Simulation summary

| formula | space group | functional | result |
|---|---|---|---|
| YCu2Sn2 | P4/nmm | r2SCAN | electrons per atom (filled shells, Y 4d) 2.1; band centre from the Fermi level (filled shells, Y 4d) -2.32 eV; electrons per atom (filled shells, Cu 3d) 9.7; band centre from the Fermi level (filled shells, Cu 3d) -3.52 eV; electrons per atom (filled shells, Sn 5s) 1.4; band centre from the Fermi level (filled shells, Sn 5s) -7.92 eV |
| Ba6RhPd | P-31c | r2SCAN | electrons per atom (filled shells, Ba 5p) 6.0; band centre from the Fermi level (filled shells, Ba 5p) -14.31 eV; electrons per atom (filled shells, Rh 4d) 9.1; band centre from the Fermi level (filled shells, Rh 4d) -1.83 eV; electrons per atom (filled shells, Pd 4d) 9.7; band centre from the Fermi level (filled shells, Pd 4d) -2.82 eV |
| WMo5Rh6 | Cmmm | r2SCAN | electrons per atom (filled shells, W 5d) 4.8; band centre from the Fermi level (filled shells, W 5d) -3.04 eV; electrons per atom (filled shells, Mo 4d) 5.1; band centre from the Fermi level (filled shells, Mo 4d) -2.85 eV; electrons per atom (filled shells, Rh 4d) 8.1; band centre from the Fermi level (filled shells, Rh 4d) -3.26 eV |
| Ba4GaSbO8 | Cmmm | r2SCAN | electrons per atom (filled shells, Ba 5p) 5.9; band centre from the valence band top (filled shells, Ba 5p) -10.62 eV; electrons per atom (filled shells, Ga 4s) 0.6; band centre from the valence band top (filled shells, Ga 4s) -5.39 eV; electrons per atom (filled shells, Ga 4p) 0.8; band centre from the valence band top (filled shells, Ga 4p) -3.41 eV |
| Sc<sub>6</sub>As<sub>2</sub>P<sub>3</sub>Te | C2/m, no. 12 | r2SCAN | electrons per atom (filled shells, Sc 3d) 1.8; electrons per atom (filled shells, As 4s) 1.6; band centre from the Fermi level (filled shells, As 4s) -10.95 eV; electrons per atom (filled shells, As 4p) 4.1; band centre from the Fermi level (filled shells, As 4p) -2.83 eV; electrons per atom (filled shells, P 3p) 4.1 |
| HfTiNi | Cmcm | r2SCAN | electrons per atom (filled shells, Hf 5d) 3.3; band centre from the Fermi level (filled shells, Hf 5d) -1.99 eV; electrons per atom (filled shells, Ti 3d) 2.9; band centre from the Fermi level (filled shells, Ti 3d) -1.43 eV; electrons per atom (filled shells, Ni 3d) 8.8; band centre from the Fermi level (filled shells, Ni 3d) -2.36 eV |
| Sn<sub>4</sub>CuNi<sub>3</sub>Y<sub>2</sub> | P-4m2, no. 115 | r2SCAN | electrons per atom (filled shells, Y 4d) 2.1; band centre from the Fermi level (filled shells, Y 4d) -2.35 eV; electrons per atom (filled shells, Ni 3d) 9.0; band centre from the Fermi level (filled shells, Ni 3d) -1.89 eV; electrons per atom (filled shells, Cu 3d) 9.7; band centre from the Fermi level (filled shells, Cu 3d) -3.43 eV |
| UNaO<sub>3</sub> | Pnma, no. 62 | r2SCAN+U | electrons per atom (filled shells, U 6d) 1.6; band centre from the valence band top (filled shells, U 6d) -3.88 eV; electrons per atom (filled shells, U 5f) 2.5; band centre from the valence band top (filled shells, U 5f) -1.52 eV; electrons per atom (filled shells, O 2p) 4.7; band centre from the valence band top (filled shells, O 2p) -2.83 eV |
| AuFe<sub>4</sub>Ti | F-43m, no. 216 | r2SCAN | electrons per atom (filled shells, Ti 3d) 2.9; band centre from the Fermi level (filled shells, Ti 3d) -1.94 eV; electrons per atom (filled shells, Fe 3d) 6.8; band centre from the Fermi level (filled shells, Fe 3d) -2.67 eV; electrons per atom (filled shells, Au 5d) 9.6; band centre from the Fermi level (filled shells, Au 5d) -5.36 eV |
| Ba<sub>2</sub>KP<sub>5</sub> | Cmc2<sub>1</sub>, no. 36 | r2SCAN+rVV10 | electrons per atom (filled shells, K 3p) 6.0; band centre from the valence band top (filled shells, K 3p) -15.02 eV; electrons per atom (filled shells, Ba 5p) 6.0; band centre from the valence band top (filled shells, Ba 5p) -13.60 eV; electrons per atom (filled shells, P 3p) 4.0; band centre from the valence band top (filled shells, P 3p) -3.39 eV |
| In<sub>3</sub>Rh<sub>2</sub>Ti<sub>2</sub> | R-3m, no. 166 | r2SCAN | electrons per atom (filled shells, In 5p) 2.3; band centre from the Fermi level (filled shells, In 5p) -3.47 eV |
| FeNi<sub>2</sub>Na<sub>2</sub>O<sub>6</sub> | C2/m, no. 12 | r2SCAN+U | electrons per atom (filled shells, Ni 3d) 8.1; band centre from the valence band top (filled shells, Ni 3d) -3.48 eV; electrons per atom (filled shells, Fe 3d) 5.6; band centre from the valence band top (filled shells, Fe 3d) -5.77 eV; electrons per atom (filled shells, O 2p) 5.0; band centre from the valence band top (filled shells, O 2p) -3.09 eV |
| C12H28O4P2PtS4 | P-1 | r2SCAN+rVV10 | electrons per atom (filled shells, Pt 5d) 8.7; band centre from the valence band top (filled shells, Pt 5d) -1.97 eV; electrons per atom (filled shells, H 1s) 0.7; band centre from the valence band top (filled shells, H 1s) -5.43 eV; electrons per atom (filled shells, C 2p) 3.0; band centre from the valence band top (filled shells, C 2p) -5.45 eV |
| Pb<sub>2</sub>Cu<sub>3</sub>O<sub>14</sub>N<sub>2</sub>Se<sub>2</sub> | Cmc2<sub>1</sub>, no. 36 | r2SCAN+U+rVV10 | electrons per atom (filled shells, Pb 6s) 1.9; band centre from the valence band top (filled shells, Pb 6s) -5.14 eV; electrons per atom (filled shells, Pb 6p) 0.9; band centre from the valence band top (filled shells, Pb 6p) -3.77 eV; electrons per atom (filled shells, Cu 3d) 9.2; band centre from the valence band top (filled shells, Cu 3d) -3.59 eV |
| InNi<sub>2</sub>CoC | P4/mmm, no. 123 | r2SCAN | electrons per atom (filled shells, In 5p) 2.4; band centre from the Fermi level (filled shells, In 5p) -4.14 eV; electrons per atom (filled shells, C 2p) 3.5; band centre from the Fermi level (filled shells, C 2p) -5.57 eV |
| Sn<sub>4</sub>InLa<sub>3</sub> | Fmm2, no. 42 | r2SCAN | electrons per atom (filled shells, In 5p) 1.9; band centre from the Fermi level (filled shells, In 5p) -2.67 eV; electrons per atom (filled shells, Sn 5s) 1.4; band centre from the Fermi level (filled shells, Sn 5s) -7.30 eV; electrons per atom (filled shells, Sn 5p) 2.6; band centre from the Fermi level (filled shells, Sn 5p) -2.33 eV |
| TiFe<sub>2</sub>Ba<sub>3</sub>O<sub>9</sub> | P-3m1, no. 164 | r2SCAN+U | electrons per atom (filled shells, Ba 5p) 5.9; band centre from the Fermi level (filled shells, Ba 5p) -9.87 eV; electrons per atom (filled shells, Fe 3d) 5.7; band centre from the Fermi level (filled shells, Fe 3d) -5.73 eV; electrons per atom (filled shells, Ti 3d) 2.0; band centre from the Fermi level (filled shells, Ti 3d) -2.88 eV |
| HfAgRbTe<sub>3</sub> | P2<sub>1</sub>/m, no. 11 | r2SCAN+rVV10 | electrons per atom (filled shells, Rb 4p) 6.0; band centre from the valence band top (filled shells, Rb 4p) -11.78 eV; electrons per atom (filled shells, Ag 4d) 9.9; band centre from the valence band top (filled shells, Ag 4d) -4.68 eV; electrons per atom (filled shells, Hf 5d) 2.8; electrons per atom (filled shells, Te 5s) 1.8 |
| Rh<sub>2</sub>GeSi | P2<sub>1</sub>/m, no. 11 | r2SCAN | electrons per atom (filled shells, Rh 4d) 8.4; band centre from the Fermi level (filled shells, Rh 4d) -3.03 eV; electrons per atom (filled shells, Ge 4s) 1.4; band centre from the Fermi level (filled shells, Ge 4s) -9.09 eV; electrons per atom (filled shells, Ge 4p) 2.6; band centre from the Fermi level (filled shells, Ge 4p) -3.96 eV |
| Ru<sub>3</sub>Sr<sub>4</sub>O<sub>12</sub> | Pmn2<sub>1</sub>, no. 31 | r2SCAN | electrons per atom (filled shells, Ru 4d) 5.5; band centre from the Fermi level (filled shells, Ru 4d) -4.66 eV; electrons per atom (filled shells, O 2p) 5.0; band centre from the Fermi level (filled shells, O 2p) -3.09 eV |
| CuCeLiS<sub>3</sub> | P2<sub>1</sub>/m, no. 11 | r2SCAN | electrons per atom (filled shells, Ce 5d) 2.1; electrons per atom (filled shells, Ce 4f) 1.0; band centre from the valence band top (filled shells, Ce 4f) -1.27 eV; electrons per atom (filled shells, Cu 3d) 9.6; band centre from the valence band top (filled shells, Cu 3d) -2.35 eV; electrons per atom (filled shells, S 3p) 4.7 |
| FeCaSi | Cmme, no. 67 | r2SCAN+rVV10 | electrons per atom (filled shells, Fe 3d) 6.8; band centre from the Fermi level (filled shells, Fe 3d) -2.53 eV; electrons per atom (filled shells, Si 3p) 3.8; band centre from the Fermi level (filled shells, Si 3p) -2.69 eV |
| Y<sub>2</sub>Ba<sub>3</sub>O<sub>5</sub>Br<sub>2</sub> | I4/mmm, no. 139 | r2SCAN | electrons per atom (filled shells, Ba 5p) 5.9; band centre from the valence band top (filled shells, Ba 5p) -11.20 eV; electrons per atom (filled shells, Y 4d) 1.4; band centre from the valence band top (filled shells, Y 4d) -1.78 eV; electrons per atom (filled shells, O 2p) 5.1; band centre from the valence band top (filled shells, O 2p) -1.15 eV |
| RhPdAgO<sub>4</sub> | Imma, no. 74 | r2SCAN | electrons per atom (filled shells, Ag 4d) 9.8; band centre from the valence band top (filled shells, Ag 4d) -2.48 eV; electrons per atom (filled shells, Pd 4d) 8.0; band centre from the valence band top (filled shells, Pd 4d) -4.23 eV; electrons per atom (filled shells, Rh 4d) 7.2; band centre from the valence band top (filled shells, Rh 4d) -2.44 eV |
| AuHf<sub>4</sub>C<sub>2</sub>N | R-3m, no. 166 | r2SCAN | electrons per atom (filled shells, N 2p) 4.2; band centre from the Fermi level (filled shells, N 2p) -5.00 eV |
| LiTl(CO3)2 | R-3 | r2SCAN | electrons per atom (filled shells, O 2p) 4.7; band centre from the valence band top (filled shells, O 2p) -3.27 eV |
| Ca<sub>2</sub>TlCs<sub>3</sub>Br<sub>9</sub> | P-3m1, no. 164 | r2SCAN+rVV10 | electrons per atom (filled shells, Cs 5p) 6.0; band centre from the valence band top (filled shells, Cs 5p) -7.85 eV; electrons per atom (filled shells, Tl 6s) 1.5; band centre from the valence band top (filled shells, Tl 6s) -4.77 eV; electrons per atom (filled shells, Tl 6p) 1.2; electrons per atom (filled shells, Br 4p) 5.7 |
| MoPd6Ag | P4/mmm | r2SCAN | electrons per atom (filled shells, Mo 4d) 5.0; band centre from the Fermi level (filled shells, Mo 4d) -3.20 eV; electrons per atom (filled shells, Pd 4d) 9.3; band centre from the Fermi level (filled shells, Pd 4d) -2.89 eV; electrons per atom (filled shells, Ag 4d) 9.8; band centre from the Fermi level (filled shells, Ag 4d) -4.21 eV |
| Sc2Co2Ga | Immm | r2SCAN | electrons per atom (filled shells, Sc 3d) 1.9; band centre from the Fermi level (filled shells, Sc 3d) -1.87 eV; electrons per atom (filled shells, Co 3d) 7.9; band centre from the Fermi level (filled shells, Co 3d) -1.80 eV; electrons per atom (filled shells, Ga 4s) 1.3; band centre from the Fermi level (filled shells, Ga 4s) -7.00 eV |
| BiYO<sub>4</sub> | P2/c, no. 13 | r2SCAN | electrons per atom (filled shells, Y 4d) 1.1; band centre from the valence band top (filled shells, Y 4d) -2.39 eV; electrons per atom (filled shells, Bi 6s) 1.0; band centre from the valence band top (filled shells, Bi 6s) -8.50 eV; electrons per atom (filled shells, Bi 6p) 1.1; band centre from the valence band top (filled shells, Bi 6p) -3.79 eV |
| PdCo<sub>2</sub>Hf | P4/mmm, no. 123 | r2SCAN | electrons per atom (filled shells, Hf 5d) 3.1; band centre from the Fermi level (filled shells, Hf 5d) -3.14 eV; electrons per atom (filled shells, Co 3d) 7.8; band centre from the Fermi level (filled shells, Co 3d) -2.10 eV; electrons per atom (filled shells, Pd 4d) 9.2; band centre from the Fermi level (filled shells, Pd 4d) -4.17 eV |
| Zr<sub>4</sub>GeTe<sub>5</sub> | C2/m, no. 12 | r2SCAN+rVV10 | electrons per atom (filled shells, Zr 4d) 3.0; band centre from the Fermi level (filled shells, Zr 4d) -2.74 eV; electrons per atom (filled shells, Ge 4s) 1.4; band centre from the Fermi level (filled shells, Ge 4s) -9.10 eV; electrons per atom (filled shells, Ge 4p) 3.1; band centre from the Fermi level (filled shells, Ge 4p) -2.86 eV |